Computed values

Crystal & System & Method & Remark & Result \\
\hline
isolated Rh⁰–Re⁰ atom pair & lowest electronic state found, relative to the separate atoms & scalar-relativistic PBE0 & not checked against measurements & interaction energy (0.9 Å apart) 390.2 eV; interaction energy (1 Å apart) 232.6 eV \\
isolated H⁰–Ar⁰ atom pair & lowest electronic state found, relative to the separate atoms & scalar-relativistic ωB97M-V & not checked against measurements & interaction energy (0.6 Å apart) 40.00 eV; interaction energy (0.7 Å apart) 23.80 eV; interaction energy (0.8 Å apart) 14.82 eV; interaction energy (0.9 Å apart) 9.781 eV; interaction energy (1 Å apart) 6.814 eV; interaction energy (1.1 Å apart) 4.957 eV \\
isolated Br⁰–Re⁰ atom pair & lowest electronic state found, relative to the separate atoms & scalar-relativistic r²SCAN & not checked against measurements; lacks spin-orbit coupling, which matters here & interaction energy (1.1 Å apart) 133.8 eV; interaction energy (1.2 Å apart) 84.83 eV; interaction energy (1.3 Å apart) 53.92 eV; interaction energy (1.4 Å apart) 34.14 eV; interaction energy (1.5 Å apart) 21.11 eV; interaction energy (1.6 Å apart) 12.35 eV \\
an isolated pair of neutral Ti and Re atoms & lowest electronic state found, relative to the separate atoms & scalar-relativistic CCSD(T) & not checked against measurements; lacks spin-orbit coupling, which matters here; less sure, as one determinant describes the pair poorly & interaction energy (1.8 Å apart) -2.107 eV; interaction energy (2 Å apart) -2.183 eV \\
an isolated pair of neutral Ti and Cd atoms & lowest electronic state found, relative to the separate atoms & scalar-relativistic MP2 & not checked against measurements & interaction energy (2.2 Å apart) 1.511 eV; interaction energy (2.4 Å apart) 0.707 eV; interaction energy (2.6 Å apart) 0.382 eV \\
isolated S⁰–Pt⁰ atom pair & lowest electronic state found, relative to the separate atoms & scalar-relativistic Hartree-Fock & not checked against measurements & interaction energy (0.7 Å apart) 573.3 eV; interaction energy (0.8 Å apart) 350.2 eV; interaction energy (0.9 Å apart) 213.4 eV \\
isolated Cr⁰–Ga⁰ atom pair & lowest electronic state found, relative to the separate atoms & scalar-relativistic CCSD(T) & not checked against measurements & interaction energy (0.6 Å apart) 651.2 eV; interaction energy (0.7 Å apart) 381.4 eV; interaction energy (0.8 Å apart) 237.4 eV; interaction energy (0.9 Å apart) 151.1 eV; interaction energy (1 Å apart) 96.26 eV; interaction energy (1.1 Å apart) 61.54 eV \\
an isolated pair of neutral He and Ti atoms & lowest electronic state found, relative to the separate atoms & scalar-relativistic ωB97M-V & not checked against measurements & interaction energy (0.6 Å apart) 76.60 eV; interaction energy (0.7 Å apart) 48.56 eV; interaction energy (0.8 Å apart) 31.91 eV; interaction energy (0.9 Å apart) 21.11 eV; interaction energy (1 Å apart) 13.86 eV; interaction energy (1.1 Å apart) 9.032 eV \\
isolated Li⁰–Ga⁰ atom pair & lowest electronic state found, relative to the separate atoms & scalar-relativistic CCSD(T) & not checked against measurements & interaction energy (0.7 Å apart) 75.96 eV; interaction energy (0.8 Å apart) 46.76 eV; interaction energy (0.9 Å apart) 29.98 eV; interaction energy (1 Å apart) 20.00 eV; interaction energy (1.1 Å apart) 13.77 eV; interaction energy (1.2 Å apart) 9.670 eV \\
an isolated pair of neutral P and Ag atoms & lowest electronic state found, relative to the separate atoms & scalar-relativistic PBE0 & not checked against measurements & interaction energy (1.2 Å apart) 40.72 eV; interaction energy (1.3 Å apart) 25.73 eV; interaction energy (1.4 Å apart) 16.10 eV; interaction energy (1.5 Å apart) 9.775 eV; interaction energy (1.6 Å apart) 5.575 eV; interaction energy (1.8 Å apart) 0.955 eV \\
isolated Te⁰–Pb⁰ atom pair & lowest electronic state found, relative to the separate atoms & scalar-relativistic PBE0 & not checked against measurements & interaction energy (0.4 Å apart) 9102.5 eV; interaction energy (0.45 Å apart) 6400.6 eV; interaction energy (0.5 Å apart) 4660.4 eV; interaction energy (0.6 Å apart) 2629.0 eV; interaction energy (0.7 Å apart) 1533.2 eV; interaction energy (0.8 Å apart) 934.4 eV \\
isolated F⁰–Mo⁰ atom pair & lowest electronic state found, relative to the separate atoms & scalar-relativistic ωB97M-V & not checked against measurements & interaction energy (0.2 Å apart) 7220.7 eV; interaction energy (0.25 Å apart) 4512.6 eV; interaction energy (0.3 Å apart) 2941.8 eV; interaction energy (0.35 Å apart) 1999.3 eV; interaction energy (0.4 Å apart) 1413.0 eV; interaction energy (0.45 Å apart) 1031.3 eV \\
an isolated pair of neutral Al and Ga atoms & lowest electronic state found, relative to the separate atoms & scalar-relativistic Hartree-Fock & not checked against measurements & interaction energy (1.1 Å apart) 43.23 eV; interaction energy (1.2 Å apart) 29.87 eV; interaction energy (1.3 Å apart) 20.95 eV; interaction energy (1.4 Å apart) 14.72 eV; interaction energy (1.5 Å apart) 10.22 eV; interaction energy (1.6 Å apart) 6.919 eV \\
isolated Ne⁰–V⁰ atom pair & lowest electronic state found, relative to the separate atoms & scalar-relativistic CCSD(T) & not checked against measurements & interaction energy (1.5 Å apart) 4.946 eV; interaction energy (1.6 Å apart) 3.110 eV; interaction energy (1.8 Å apart) 1.343 eV; interaction energy (2 Å apart) 0.712 eV; interaction energy (2.2 Å apart) 0.462 eV; interaction energy (2.4 Å apart) 0.325 eV \\
isolated Rb⁰–Ir⁰ atom pair & lowest electronic state found, relative to the separate atoms & scalar-relativistic ωB97M-V & not checked against measurements & interaction energy (0.35 Å apart) 9674.2 eV; interaction energy (0.4 Å apart) 6659.0 eV; interaction energy (0.45 Å apart) 4689.8 eV; interaction energy (0.5 Å apart) 3328.3 eV; interaction energy (0.6 Å apart) 1761.0 eV; interaction energy (0.7 Å apart) 1011.0 eV \\
isolated Na⁰–P⁰ atom pair & lowest electronic state found, relative to the separate atoms & scalar-relativistic LDA & not checked against measurements & interaction energy (2.4 Å apart) -1.580 eV \\
isolated Cr⁰–Cs⁰ atom pair & lowest electronic state found, relative to the separate atoms & scalar-relativistic CCSD(T) & not checked against measurements & interaction energy (1.8 Å apart) 7.856 eV; interaction energy (2 Å apart) 3.641 eV \\
an isolated pair of neutral Ar and Mn atoms & lowest electronic state found, relative to the separate atoms & scalar-relativistic LDA & not checked against measurements & interaction energy (0.2 Å apart) 8596.1 eV; interaction energy (0.25 Å apart) 5404.0 eV; interaction energy (0.3 Å apart) 3537.9 eV; interaction energy (0.35 Å apart) 2394.1 eV; interaction energy (0.4 Å apart) 1663.4 eV; interaction energy (0.45 Å apart) 1193.3 eV \\
an isolated pair of neutral Ge and Bi atoms & lowest electronic state found, relative to the separate atoms & scalar-relativistic PBE0 & not checked against measurements; lacks spin-orbit coupling, which matters here & interaction energy (1.1 Å apart) 141.4 eV; interaction energy (1.2 Å apart) 90.04 eV; interaction energy (1.3 Å apart) 57.88 eV; interaction energy (1.4 Å apart) 37.21 eV; interaction energy (1.5 Å apart) 23.63 eV; interaction energy (1.6 Å apart) 14.58 eV \\
isolated Li⁰–C⁰ atom pair & lowest electronic state found, relative to the separate atoms & scalar-relativistic CCSD(T) & not checked against measurements & interaction energy (0.05 Å apart) 3907.0 eV; interaction energy (0.07 Å apart) 2528.3 eV; interaction energy (0.1 Å apart) 1550.6 eV; interaction energy (0.125 Å apart) 1122.1 eV; interaction energy (0.15 Å apart) 849.2 eV; interaction energy (0.2 Å apart) 524.9 eV \\
isolated V⁰–Br⁰ atom pair & lowest electronic state found, relative to the separate atoms & scalar-relativistic Hartree-Fock & not checked against measurements & interaction energy (0.6 Å apart) 767.8 eV; interaction energy (0.7 Å apart) 474.0 eV; interaction energy (0.8 Å apart) 301.1 eV; interaction energy (0.9 Å apart) 191.8 eV; interaction energy (1 Å apart) 122.8 eV; interaction energy (1.1 Å apart) 79.27 eV \\
isolated N⁰–Ca⁰ atom pair & lowest electronic state found, relative to the separate atoms & scalar-relativistic MP2 & not checked against measurements & interaction energy (1.6 Å apart) 0.134 eV; interaction energy (1.8 Å apart) -0.673 eV \\
an isolated pair of neutral Cl and Hg atoms & lowest electronic state found, relative to the separate atoms & scalar-relativistic CCSD(T) & not checked against measurements & interaction energy (1 Å apart) 150.3 eV; interaction energy (1.1 Å apart) 96.96 eV; interaction energy (1.2 Å apart) 63.47 eV; interaction energy (1.3 Å apart) 41.65 eV; interaction energy (1.4 Å apart) 27.10 eV; interaction energy (1.5 Å apart) 17.30 eV \\
isolated Ne⁰–Te⁰ atom pair & lowest electronic state found, relative to the separate atoms & scalar-relativistic Hartree-Fock & not checked against measurements & interaction energy (0.2 Å apart) 9399.3 eV; interaction energy (0.25 Å apart) 5791.2 eV; interaction energy (0.3 Å apart) 3834.2 eV; interaction energy (0.35 Å apart) 2676.8 eV; interaction energy (0.4 Å apart) 1915.2 eV; interaction energy (0.45 Å apart) 1384.9 eV \\